Computed values

DFT (r2SCAN) gives the (100) surface of Sr5Se4Te [I4/m] (5.0 Å film) a surface energy of 0.5 J/m².
SevenNet-0 (machine-learned potential) predicts that Ga₂Mn₂Si [P3̄m1, trigonal] has a lowest q = 0 optical phonon frequency ν_opt (minus sign if imaginary) of 99.92 cm^-1.